Computed values

r²SCAN+rVV10 gives the reaction Sr-O + H2O → Sr-OH + H-O of one molecule with one Sr-O bond in amorphous SrTiO3 (at one 2.65 Å bond picked as typical, with the attacked Sr bonded to 7 O, and the leaving O to 1 Ti and 3 Sr at angles of 101°, 116° and 125° to the bond, before the molecule comes) (remark: a learned potential made the glass) a Bader charge of the attacked Sr of 1.66 e and a Bader charge of the leaving O of -1.32 e.